Calculated properties

[a mean-field microkinetic model on optB88-vdW//rev-vdW-DF2 (worse than guessing on published processes)] thermal ALD of Ir on Ir(100) from Ir(C2H4)2Cp, then N2H4, doses: 10 Pa for 2 s then 100 Pa for 10 s, with 5 s purges (remark: this model missed its lab check; the model has no sink for the precursor's carbon, so any that stays limits growth; no growth of Ir, with solid C favoured; that may be false, as this functional puts deposition too far uphill): net growth per cycle (GPC) of Ir at 100 °C = 0.00 atoms/nm², net growth per cycle (GPC) of Ir at 200 °C = 0.00 atoms/nm²
[a mean-field microkinetic model on r2SCAN+rVV10//rev-vdW-DF2 (worse than guessing on published processes)] thermal ALD of IrSi on Si-terminated IrSi(011) (axes b < a < c) from IrH(PF3)4, then SiH3N(CH3)2, doses: 10 Pa for 2 s then 100 Pa for 10 s, with 5 s purges (remark: this model missed its lab check; growth from the precursor alone may be false; saturation is unsure, as dense layers rebuild the surface; no growth of IrSi; that may be false, as this functional puts deposition too far uphill; not yet steady): net growth per cycle (GPC) of Ir at 400 °C = 0.022 atoms/nm², net growth per cycle (GPC) of Si at 400 °C = 0.037 atoms/nm²